{"compound": "Ga12O17", "space_group": "P-1", "method": "HSE", "calculated band gap [eV]": 3.2}
{"compound": "PbCu12Be5Ge6Se24", "space_group": "C2", "method": "HSE", "calculated band gap [eV]": 1.1}